Calculated properties

| formula | method | remark | result |
|---|---|---|---|
| amorphous Al0.5Mg0.25Zr0.16Si0.09O1.19N0.21 | r2SCAN with HSE06's shift | a learned potential made the glass | calculated band gap energy by the Tauc method 4.33 eV; n (λ = 633 nm) 1.842 |
| amorphous Si0.94Sr0.06O0.48N0.97 | r2SCAN with HSE06's shift | a learned potential made the glass | calculated band gap energy by the Tauc method 4.95 eV; n (λ = 633 nm) 1.868 |
| amorphous Ge43Te57 (at.%) | r2SCAN with HSE06's shift | a learned potential made the glass; this method failed a lab check: Tauc gap, between like materials | calculated band gap energy by the Tauc method 0.378 eV |
| amorphous Si0.84Ba0.06B0.05Y0.05O1.33N0.37 | r2SCAN with HSE06's shift | a learned potential made the glass | calculated band gap energy by the Tauc method 5.66 eV; n (λ = 633 nm) 1.620 |
| amorphous Hf0.76Y0.18La0.06O1.28N0.4 | r2SCAN with HSE06's shift | a learned potential made the glass | calculated band gap energy by the Tauc method 3.77 eV; n (λ = 633 nm) 2.239 |
| amorphous Si-Al-P-O (cation ratio Si:Al:P = 80:14:6) | r2SCAN with HSE06's shift | a learned potential made the glass | calculated band gap energy by the Tauc method 7.37 eV; n (λ = 633 nm) 1.472 |
| amorphous Si63Na23P8Ba6 oxide | r2SCAN with HSE06's shift | a learned potential made the glass | calculated band gap energy by the Tauc method 6.36 eV; n (λ = 633 nm) 1.501 |
| amorphous Ge21Si42Se37 (at.%) | r2SCAN with HSE06's shift | a learned potential made the glass; this method failed a lab check: Tauc gap, between like materials | calculated band gap energy by the Tauc method 1.24 eV |
| amorphous GeO2 | r2SCAN with HSE06's shift | a learned potential made the glass | calculated band gap energy by the Tauc method 4.97 eV; n (λ = 633 nm) 1.622 |
| amorphous Ti76Nb15Ta9 oxide | r2SCAN with HSE06's shift | a learned potential made the glass | calculated band gap energy by the Tauc method 4.04 eV; n (λ = 633 nm) 2.405 |
| amorphous Si oxynitride with 77% N | r2SCAN with HSE06's shift | a learned potential made the glass | calculated band gap energy by the Tauc method 4.73 eV; n (λ = 633 nm) 1.930 |
| amorphous (In2O3)0.515(SnO2)0.394(WO3)0.091 | r2SCAN with HSE06's shift | a learned potential made the glass | calculated band gap energy by the Tauc method 2.49 eV; n (λ = 633 nm) 2.119 |